Simulation summary

PBE predicts that Cs2PbSnBrCl5 (space group P4/mmm) (remark: doubtful: the cell and its end members may not have kept one structure) has a ΔH_mix relative to Cs₂PbSnBr₆ (P4/mmm) and Cs₂PbSnCl₆ (P4/mmm) of 1.871 meV atom⁻¹.